reaction of adsorbed hfac with adsorbed N₂H₄ to give adsorbed Hhfac and adsorbed NH₂NH on Rh(100), Hhfac: hexafluoroacetylacetone (enol), hfac: hexafluoroacetylacetonate by harmonic transition-state theory on rev-vdW-DF2 (remark: this method missed its lab check on barriers; a lower minimum lies just before the saddle) => log10 of the forward rate constant in site⁻¹ s⁻¹ at 200 °C and unit coverages 12.1, log10 of the forward rate constant in site⁻¹ s⁻¹ at 300 °C and unit coverages 12.1, log10 of the forward rate constant in site⁻¹ s⁻¹ at 400 °C and unit coverages 12.1